Simulation summary

formula, case, functional, remark, "Ga 1s binding energy shift without final-state effects, relative to the Ga average in the defect-free film [eV]", "Ga 1s BE shift (initial state only, same atom, defective minus pristine) [eV]"
InGaZnO4 in the amorphous phase, "Ga atom (bonded to 4 O; 2.66 Å from the defect) at interstitial H (charge -1; as a hydroxyl; nearest metals Ga at 2.2 Å, Zn at 2.3 Å, Ga at 2.7 Å, Ga at 2.7 Å and In at 3.0 Å)", r2SCAN, "not checked against measurements; a learned potential made the glass; metals trap two of the electrons, and in HSE06 such forms are almost never as stable as charge +1; without the cell's charged background, about 0.2 eV higher per unit of positive charge; with the core hole its sign may differ", 0.18, -0.03